DFT results

At the r²SCAN-D4/SMD//B3LYP-D4 level, the combined attack of H₃PO₄(aq) and H₃O⁺(aq) that cleaves the Si–N bond in silicon nitride modeled as the cluster Si(NH₂)₂F-N(SiH₃)₂ (associative route in 1 M pre-associated etchant with 3 extra explicit solvent waters) (remark: this method missed its lab check; no saddle was found, so a constrained structure stands in for it) shows an activation free energy from the separated reactants to the first transition state (Si–O bond formation) at 25 °C of -1.5 kJ mol⁻¹ and a free-energy change at 25 °C on going from the isolated reactants to the third transition state (formation of the Si-O bond) of -53.1 kJ mol⁻¹.
At the ωB97M-V/C-PCM//B3LYP-D4 level, the aqueous cleavage of the Si-N bond of Si(NH2)3-NH2 (a cluster model of silicon nitride) by water (helped by H3PO4) (3 further explicit waters, etchant at 1 mol/L, associative path) (remark: this method missed its lab check) shows an activation free energy from the separated reactants to the first transition state (Si–O bond formation) at 25 °C of 21.1 kJ mol⁻¹, a Gibbs free energy of the first intermediate (adduct) relative to the separated reactants at 25 °C of 9.3 kJ mol⁻¹, a Gibbs free energy change from the separated reactants to the second intermediate, an adduct, at 25 °C of -62.2 kJ mol⁻¹, a Gibbs free energy of the third intermediate (adduct) relative to the separated reactants at 25 °C of -56.2 kJ mol⁻¹ and a ΔG(TS3, H transfer) vs. separated reactants at 25 °C of -41.1 kJ mol⁻¹.
According to ωB97M-V/C-PCM//B3LYP-D4, reaction of In(OH)₂(H₂O)-OGa(OH)₂(H₂O) with H₃PO₄ in water breaking the In-O bond (cluster model of an In, Ga, Zn or Sn oxide such as IGZO or ITO) (extra explicit waters: 3, etchant: 1 M, path: new group binds to the metal first) (remark: this method missed its lab check; includes the metal's uptake of water; the metal may hold too few waters; forms with a further bridge, which can be much lower, were left out) has an activation free energy from the separated reactants to the first transition state (In–O bond formation) at 25 °C of -81.3 kJ mol⁻¹, a ΔG(INT) relative to isolated reactants (bond unbroken, new metal-bound group other than H₂O, T = 25 °C) of -120.7 kJ mol⁻¹, a relative free energy of TS2 at 25 °C (In-O cleavage, separated reactants taken as zero) of -81.3 kJ mol⁻¹ and a ΔGPC relative to isolated reactants (T = 25 °C) of -113.7 kJ mol⁻¹.
At the PBE0-D3(BJ)/SMD//B3LYP-D4 level, the aqueous oxidation of the Si-Si bond of Si(SiH3)F2-SiH3 (a cluster model of silicon) by HO2⁻ (6 further explicit waters, etchant at 1 mol/L, multistep oxidation) (remark: this method missed its lab check; no saddle was found, so a constrained structure stands in for it) shows an activation free energy from the separated reactants to the first transition state (Si–O bond formation) at 25 °C of 24.2 kJ mol⁻¹.
At the ωB97M-V/C-PCM//B3LYP-D4 level, Ge–Ge bond rupture on OH⁻ attack in aqueous medium (germanium represented by the cluster GeH₂(GeH₃)–GeH₃) (1 further explicit water, etchant at 1 mol/L, direct path with no adduct) (remark: this method missed its lab check; no saddle was found, so a constrained structure stands in for it; with so few waters the separated reactants lie too high, so the etchant seems too reactive) shows a free energy ΔG at 25 °C of the first activated complex, in which Ge-O forms as Ge-Ge breaks, taking the separated reactants as zero of 45.4 kJ mol⁻¹.
According to ωB97M-V/SMD//B3LYP-D4, the aqueous cleavage of the Si-N bond of Si(NHSiH3)2F-NHSiH3 (a cluster model of silicon nitride) by water (helped by H2SO4) (3 further explicit waters, etchant at 1 mol/L, its parts already together, associative path) (remark: this method missed its lab check; no saddle was found, so a constrained structure stands in for it) has an activation free energy from the separated reactants to the first transition state (Si–O bond formation) at 25 °C of 33.6 kJ mol⁻¹.
At the PBE0-D3(BJ)/SMD//B3LYP-D4 level, the aqueous cleavage of the Si-N bond of Si(SiH3)3-NHSiH3 (a cluster model of silicon-rich nitride) by water (3 further explicit waters, in pure water, associative path) (remark: this method missed its lab check; in ωB97M-V/SMD it lies below a neighboring minimum, so is no barrier from that side) shows a ΔG_TS1 vs. isolated reactants (Si–O bond making plus 2 H transfers, T = 25 °C) of 93.4 kJ mol⁻¹ and a Gibbs free energy ΔG at 25 °C of the second transition state, in which the Si–N bond breaks and H is transferred, referenced to infinitely separated reactants of 88.6 kJ mol⁻¹.
According to ωB97M-V/C-PCM//B3LYP-D4, Ge–Ge bond rupture on OH⁻ attack in aqueous medium (germanium represented by the cluster Ge(GeH₃)₂F–GeH₃) (3 additional explicit water molecules, 1 M etchant, associative mechanism) (remark: this method missed its lab check; no saddle was found, so a constrained structure stands in for it) has an activation free energy from the separated reactants to the first transition state (Ge–O bond formation) at 25 °C of 36.7 kJ mol⁻¹ and a G_rel of the second TS (Ge–Ge bond rupture, 25 °C, zero at the isolated reactants) of 54.0 kJ mol⁻¹.
At the ωB97M-V/C-PCM//B3LYP-D4 level, the aqueous cleavage of the Si-O bond of Si(OH)3-OSn(OH)3 (a cluster model of a silicate of Sn) by HF (3 further explicit waters, etchant at 1 mol/L, associative path) (remark: this method missed its lab check; includes the metal's uptake of water; the metal may hold too few waters; forms with a further bridge, which can be much lower, were left out) shows an activation free energy from the separated reactants to the first transition state (Si–F bond formation) at 25 °C of -14.5 kJ mol⁻¹, a Gibbs free energy of the first intermediate (adduct) relative to the separated reactants at 25 °C of -21.3 kJ mol⁻¹, a ΔG‡ of TS2 (2 H transfers) measured from the separated reactants at 25 °C of -1.7 kJ mol⁻¹, a Gibbs free energy change from the separated reactants to the second intermediate, an adduct, at 25 °C of -45.3 kJ mol⁻¹ and a relative Gibbs energy of TS3 (Si-O scission, 25 °C, separated reactants = 0) of -25.9 kJ mol⁻¹.
According to PBE0-D3(BJ)/SMD//B3LYP-D4, Ga–P bond cleavage in Ga(OH)₂(H₂O)-PH₂ (a cluster model of GaP) by HBr in aqueous solution (microsolvated by 3 additional H2O, c(preassociated etchant) = 1 mol/L, entering ligand first adds to the metal center) (remark: this method missed its lab check; the vibrations don't confirm a saddle; includes the metal's uptake of water; the metal may hold too few waters) has an activation free energy from the separated reactants to the first transition state (Ga–Br bond formation) at 25 °C of -18.2 kJ mol⁻¹.
According to r²SCAN-D4/SMD//B3LYP-D4, the aqueous oxidation of the Ge-Si bond of GeH2(OH)-SiH3 (a cluster model of SiGe) by H2O2 with HF (3 further explicit waters, etchant at 1 mol/L, its parts already together, multistep oxidation) (remark: this method missed its lab check; no saddle was found, so a constrained structure stands in for it) has an activation free energy from the separated reactants to the first transition state (Si–F bond formation) at 25 °C of 71.4 kJ mol⁻¹.
According to ωB97M-V/SMD//B3LYP-D4, Si–Si bond cleavage in the silicon cluster model SiHF₂-SiH₃ by OH⁻ in the presence of N(CH₃)₄⁺ in aqueous solution (associative route in 1 M pre-associated etchant with 3 extra explicit solvent waters) (remark: this method missed its lab check; no saddle was found, so a constrained structure stands in for it) has an activation free energy from the separated reactants to the first transition state (Si–O bond formation) at 25 °C of 26.3 kJ mol⁻¹.